H-covered Si(001)-2×1 with rebonded SB steps, reaction GeH4(g) + H* → GeH3* + H2(g) (exchange with a surface group; the molecule's Ge atom gives one of its own H atoms to the leaving group, and takes the surface's) at a surface Si atom that is rebonded to a step, 4.73 nm² cell / r2SCAN+rVV10 (remark: not checked against measurements) / transition-state energy relative to the adsorbed state: 2.03 eV / relative energy of the transition state (zero = separated reactants): 1.82 eV / backward barrier from the adsorbed products: 2.11 eV / energetic span δE, max(E$_{j}$ − E$_{i}$) with state j after state i, desorption included: 2.03 eV
alpha-cristobalite SiO$_{2}$ (101) surface, single silanol coverage 4.9 /nm², reaction O-SiMe2(NMe2)* + H2 → O-SiHMe2* + HNMe2 (co-reactant's ligand exchange; following O-H* + SiMe2(NMe2)2 → O-SiMe2(NMe2)* + HNMe2; the grafted Si is bonded to one O of the surface), 1.63 nm² cell / ωB97M-V//r2SCAN+rVV10 with a CCSD(T) cluster correction (remark: r2SCAN+rVV10 missed its lab check on barriers) / transition-state energy relative to the adsorbed state: 2.24 eV / relative energy of the transition state (zero = separated reactants): 2.16 eV / backward barrier from the adsorbed products: 1.48 eV
(111) face of germanium capped with chlorine atoms, reaction AsH3(g) + Cl* → AsH2* + HCl(g) (exchange with a surface group; the two bonds swap partners) at a surface Ge atom, 1.25 nm² cell / HSE06-D3(BJ)//r2SCAN+rVV10 with a CCSD(T) cluster correction (remark: not checked against measurements) / transition-state energy relative to the adsorbed state: 1.66 eV / relative energy of the transition state (zero = separated reactants): 1.51 eV / backward barrier from the adsorbed products: 1.89 eV / energetic span δE, max(E$_{j}$ − E$_{i}$) with state j after state i, desorption included: 1.66 eV
Si$_{0.5}$Ge$_{0.5}$(100) (2×1) reconstruction with one H on each atom of the dimers, etch step (*Ge)(*GeH)(*Si)SiH + HF(g) → (*Ge)(*Si)SiHF + *GeH2 (HF breaking the Si-Ge dimer bond), at a site where one Si atom starts bonded to H at 1.49, Si at 2.36, Ge at 2.40, Ge at 2.45 Å, 1.22 nm² cell / r2SCAN+rVV10 (remark: this method missed its lab check on barriers; one random arrangement of the alloy) / ΔE‡ relative to the adsorbed state: 1.46 eV / apparent activation barrier relative to the separated reactants: 1.23 eV / reverse activation barrier, E$_{a}$,rev: 2.41 eV / overall barrier height, max(E$_{j}$ − E$_{i}$) for state j after state i: 1.46 eV
amorphous CaMgSi2O6, reaction Mg-O + H2O → Mg-OH + H-O of one molecule with one Mg-O bond, at one 1.91 Å bond picked as typical, with the attacked Mg bonded to 4 O, and the leaving O to 1 Si, 1 Mg and 1 Ca at angles of 98° and 142° to the bond / r2SCAN on r2SCAN+rVV10 geometries (remark: barely checked against measurements; a learned potential made the glass; other bonds change too; probably about 0.2 eV too low, to judge by coupled cluster on molecules; the search is unsure in glasses with a metal; includes the molecule's move from another atom, where it may react more easily; the attacked bond doesn't fully break) / activation barrier ΔE‡ referenced to the molecule's most stable precursor state at the bond: 1.11 eV
(0001)-oriented α-Al$_{2}$O$_{3}$ with a hydroxylated surface, 15.3 bridge-bonded OH per nm², reaction O-H* + O-SiHCl2* → (O)2SiHCl* + HCl (later ligand exchange; following O-H* + SiHCl3 → O-SiHCl2* + HCl; the grafted Si is bonded to one O of the surface), 1.37 nm² cell / HSE06-D3(BJ)//r2SCAN+rVV10 (remark: r2SCAN+rVV10 missed its lab check on barriers) / barrier height: 0.42 eV / backward barrier from the adsorbed products: 0.15 eV / energetic span δE, max(E$_{j}$ − E$_{i}$) with state j after state i, desorption included: 0.61 eV
β-Si$_{3}$N$_{4}$(0001) with mixed NH$_{2}$ (6.0 per nm²) and NH (6.0 per nm²) termination, reaction N-SiH2I* + NH3 → N-SiH2(NH2)* + HI (co-reactant's ligand exchange; following N-H* + SiH2I2 → N-SiH2I* + HI; the grafted Si is bonded to one NH of the surface), 1.50 nm² cell / ωB97M-V//r2SCAN+rVV10 (remark: r2SCAN+rVV10 missed its lab check on barriers) / transition-state energy relative to the adsorbed state: 0.41 eV / relative energy of the transition state (zero = separated reactants): 0.10 eV / backward barrier from the adsorbed products: 0.63 eV / energetic span δE, max(E$_{j}$ − E$_{i}$) with state j after state i, desorption included: 0.98 eV
amorphous TiO$_{2}$ with 4.1 OH per 100 Å² of surface, reaction Ru(PhEt)(Et-chd) → Ru(PhEt)* + Et-chd (Ru(PhEt)(Et-chd) = (1-ethyl-1,4-cyclohexadiene)(ethylbenzene)ruthenium), 1.46 nm² cell / HSE06-D3(BJ)//r2SCAN+rVV10 (remark: r2SCAN+rVV10 missed its lab check on barriers; a higher saddle may lie on the way; a lower path may exist; crowded by its periodic images; its electronic state is in doubt; may be too low, as electrons probably enter the slab's coarsely sampled conduction band; one patch of a glass that a learned potential made) / ΔE‡ (from the adsorbed state): 1.53 eV
hydroxylated HfO$_{2}$ (monoclinic) ($\bar{1}$11), 2.3 terminal + 2.3 bridging OH/nm^2, reaction O-Hf(C5H5)(NMe2)2* + O3 → O-Hf(C5H5)(NMe2)(NMeCH2-OOOH)* (oxidant's insertion; following O-H* + HfCp(NMe2)3 → O-Hf(C5H5)(NMe2)2* + HNMe2; the grafted Hf is bonded to two O of the surface), 1.31 nm² cell / r2SCAN+rVV10 (remark: not checked against measurements; a barrierless path may exist; a higher saddle may lie on the way; an electron probably moves on adsorption; one determinant describes ozone poorly; the surface has already gained unpaired spins) / transition-state energy relative to the adsorbed state: 1.30 eV